Compound, Space group, Case, Functional, Remark, Result
HfTiCu, -, "thin (110)-oriented layer, about 11 Å thick, with gold in place of the outermost copper", PBEsol, -, D(E) averaged from about 0.2 eV below to about 0.2 eV above EF 0.876 states/eV per atom; spin polarisation near the Fermi level 12.59 %; maximum spin magnetic moment on a single atom 0.741 μ_B
monoclinic ordered W0.5Mo0.5O3, Pm, "two-dimensional (2D) nanosheet, 2L", r2SCAN, doubtful, E_vac − E_CBM 6.95 eV
BaMgBiF, P4/nmm, "Fe substituting for Mg, 1 in 8", PBEsol, -, calculated ε(lowest unoccupied) − ε(highest occupied) 0.057 eV
hexagonal Bi2Si3O9, P63/m, "W_Si center, 1-in-6 replacement", HSE06, -, calculated largest eigenvalue gap in the neighborhood of the Fermi level 2.757 eV; calculated ε(lowest unoccupied) − ε(highest occupied) 2.147 eV; total magnetization of the cell 2 μ_B
orthorhombic Mn2FeGe3, Cmmm, -, SOGGA, -, D(E) averaged from about 0.4 eV below to about 0.4 eV above EF 0.539 states/eV per atom; spin polarisation near the Fermi level -22.38 %; maximum spin magnetic moment on a single atom 2.030 μ_B
tetragonal Li4NpO5, I4/m, "V_Li[0] center, periodic cell with 30 atoms", PBEsol, -, mean radial displacement of the defect's first coordination shell (positive outward) 0.106 Å; largest host-atom relaxation distance 0.137 Å
tetragonal Ni2AlO4, I41/amd, "Si_Al center, 1-in-4 replacement", HSE06, doubtful: it includes the strain energy of another functional's geometry, substitution energy -1.67 eV
monoclinic CsBC2F8(010) surface, P21/m, 3.8-Å-thick slab, r2SCAN, -, IP 7.51 eV
Ta3NbC2N2, P-6m2, "(11-20) surface, 6.0 Å film", HSE03, doubtful: it includes the strain energy of another functional's geometry, surface energy σ 2.94 J/m²
orthorhombic Pd4Al7Co, Immm, close dopant pair, HSEsol, -, D(E) averaged from about 0.4 eV below to about 0.4 eV above EF 0.334 states/eV per atom; spin polarisation near the Fermi level -1.46 %; total magnetization of the cell 4.103 μ_B; maximum spin magnetic moment on a single atom 2.105 μ_B
MnPt2Al, P4/mmm, "(110) surface, 16.1 Å film", r2SCAN, not the ground state, work function φ 4.71 eV
ferrous pyrophosphate (Fe2P2O7), -, "thin (010)-oriented layer, about 12 Å thick, with tin in place of the outermost iron", r2SCAN, -, IP 4.21 eV
orthorhombic Hf2WTiO8(100) surface, Cmm2, 10.0-Å-thick slab, r2SCAN, -, D(E) averaged from about 0.2 eV below to about 0.2 eV above EF 0.170 states/eV per atom
tetragonal Nb5Se4, I4/m, "Ga_Nb center (7-fold site), 1-in-15 replacement", LDA, -, D(E) averaged from about 0.4 eV below to about 0.4 eV above EF 0.543 states/eV per atom
tetragonal NiAg2Al4, I4mm, -, PBEsol, -, mean atomic volume 15.0 Å3/atom
hexagonal manganese monogermanide (MnGe), P6/mmm, "(10-10)-oriented surface, 15.9-Å-thick slab", PBEsol, -, work function φ 4.48 eV
triclinic ordered Hg0.5Zn0.5Se0.5Te0.5, P1, "Al_Zn center (next to 2 Se and 2 Te), 1-in-8 replacement", HSE06, -, calculated largest eigenvalue gap in the neighborhood of the Fermi level 0.770 eV; calculated ε(lowest unoccupied) − ε(highest occupied) 0.000 eV
RbSnCl2I, P-1, "(110) surface, 4.6 Å film", HSE06, -, calculated min. direct gap 4.610 eV
trigonal NaHf2N3, P-3m1, "K_Na center, 1-in-4 replacement", PBEsol, -, substitution energy 0.66 eV
tetragonal ScHf2Si2(100) surface, P4/mbm, 7.0-Å-thick slab, MACE-MPA-0 (machine-learned potential), -, surface energy σ 2.02 J/m²
triclinic Au2Ag8InSn, P-1, -, vdW-DF2, -, D(E) averaged from about 0.4 eV below to about 0.4 eV above EF 0.285 states/eV per atom
tetragonal SrRhGe2Si, I4mm, "V_Rh[0] center, periodic cell with 45 atoms", r2SCAN, -, D(E) averaged from about 0.4 eV below to about 0.4 eV above EF 0.341 states/eV per atom
rhombohedral Na2CaGeBr6, R3, "Te_Br center (site 1 of 2), 1-in-18 replacement", HSE06, -, calculated largest eigenvalue gap in the neighborhood of the Fermi level 2.443 eV; calculated ε(lowest unoccupied) − ε(highest occupied) 1.298 eV; total magnetization of the cell 1 μ_B; maximum spin magnetic moment on a single atom 0.551 μ_B
MgPbS2, R-3m, -, r²SCAN+rVV10, -, hole effective mass (harmonic mean over directions) 0.341 mₑ
tetragonal Li8N2Te, I41md, "Bi_Te center, 1-in-4 replacement", HSE06, -, calculated largest eigenvalue gap in the neighborhood of the Fermi level 2.704 eV; calculated ε(lowest unoccupied) − ε(highest occupied) 0.000 eV; maximum spin magnetic moment on a single atom 0.210 μ_B
rhombohedral Ba6Ni5O15, R32, "Co_Ni center (site 2 of 3), 1-in-5 replacement", HSE06, doubtful: it includes the strain energy of another functional's geometry, substitution energy -0.24 eV
tetragonal ScTiCu4Al2, I41/amd, -, PBEsol+DMFT, -, largest persistent d-electron local moment in the paramagnet 0.124 μ_B; maximum instantaneous local moment of a d shell 1.648 μ_B; quasiparticle mass renormalization 1.064
cubic Au3Cu, Pm-3m, "Cd_Cu center, 1-in-8 replacement", r2SCAN, -, a-axis lattice constant 4.032 Å; average distance from the impurity site to the 12 nearest atoms 2.903 Å; ΔV/V (per-atom volumes) 1.518 %
orthorhombic CdVO3(100) surface, Pnma, 21.4-Å-thick slab, r²SCAN+D3(BJ), -, magnetic moment per atom 0.20 μB/atom
tetragonal Rb2HgGeSe4(001) surface, I-42m, 10.4-Å-thick slab, LDA, -, work function φ 5.30 eV
Cu5Al, P-62m, "(10-10) surface, 11.5 Å film", r2SCAN, -, mean nearest-neighbour (NN) spacing 2.489 Å; distance between the top and bottom atomic planes of the slab 10.04 Å; shortest interatomic contact 2.458 Å
PdAg8, I4/mmm, "neutral Ag interstitial, 27-atom cell, Pd-rich", SevenNet-l3i5 (machine-learned potential), "doubtful: the cell, or its vacuum, may be too small for this result", energy of formation 4.08 eV